Ag in the Σ = 5 (210) symmetric tilt boundary of fcc Cu, tilt axis [001], substituting for Cu, 1.17 solute atoms per nm² by PBEsol + Landauer transport (remark: the same calculation in r2SCAN missed its lab check on pure metals' clean boundaries) -> increase in resistance-area product over the clean boundary 0.013 fΩ m², specific resistance 0.153 fΩ m², mean reflection coefficient for electrons 15.1 %, specific Landauer conductance (per unit area) 0.9844 ×10¹⁵ S/m²
substitutional Si on the Al site at the Σ5(310)[001] symmetric tilt grain boundary of CsCl-type NiAl, 1.29 solute atoms per nm² by PBEsol + Landauer transport (remark: the same calculation in r2SCAN missed its lab check on pure metals' clean boundaries; may not be converged) -> increase in resistance-area product over the clean boundary 0.054 fΩ m², specific resistance 0.610 fΩ m², mean reflection coefficient for electrons 38.0 %, specific Landauer conductance (per unit area) 0.6236 ×10¹⁵ S/m²
bcc-Mo Σ17(530)[001] STGB (solute: S), interstitial, 1.15 solute atoms per nm² by LAK + Landauer transport (remark: the same calculation in r2SCAN missed its lab check on pure metals' clean boundaries; may not be converged) -> increase in resistance-area product over the clean boundary -0.035 fΩ m², specific resistance 0.902 fΩ m², mean reflection coefficient for electrons 51.0 %, specific Landauer conductance (per unit area) 0.5660 ×10¹⁵ S/m²
substitutional Mo on Al sites at the Σ3 (112)[1-10] STGB in CsCl-structured RuAl, 4.59 solute atoms per nm² by PBEsol + Landauer transport (remark: the same calculation in r2SCAN missed its lab check on pure metals' clean boundaries; may not be converged) -> increase in resistance-area product over the clean boundary 0.585 fΩ m², specific resistance 1.21 fΩ m², mean reflection coefficient for electrons 62.3 %, specific Landauer conductance (per unit area) 0.5160 ×10¹⁵ S/m²
Mo guest atoms at the symmetric (10-12)[1-210] tilt boundary of hcp Ru, substituting for Ru, 5.84 solute atoms per nm² by r²SCAN + Landauer transport (remark: this method missed its lab check on pure metals' clean boundaries; may not be converged) -> increase in resistance-area product over the clean boundary -0.008 fΩ m², specific resistance 0.536 fΩ m², mean reflection coefficient for electrons 48.2 %, specific Landauer conductance (per unit area) 0.9006 ×10¹⁵ S/m²
P impurity in the coherent twin boundary (Σ3 [1-10](111) symmetric tilt) of FCC Rh, substituting for Rh, 5.33 solute atoms per nm² by r²SCAN + Landauer transport (remark: this method missed its lab check on pure metals' clean boundaries; may not be converged) -> increase in resistance-area product over the clean boundary 0.256 fΩ m², specific resistance 0.329 fΩ m², mean reflection coefficient for electrons 42.2 %, specific Landauer conductance (per unit area) 1.282 ×10¹⁵ S/m²
S in fcc Ir (at the Σ3 (112)[1-10] STGB), substituting for Ir, 2.76 solute atoms per nm² by PBEsol + Landauer transport (remark: the same calculation in r2SCAN missed its lab check on pure metals' clean boundaries; may not be converged) -> increase in resistance-area product over the clean boundary 0.114 fΩ m², specific resistance 0.676 fΩ m², mean reflection coefficient for electrons 57.6 %, specific Landauer conductance (per unit area) 0.8515 ×10¹⁵ S/m²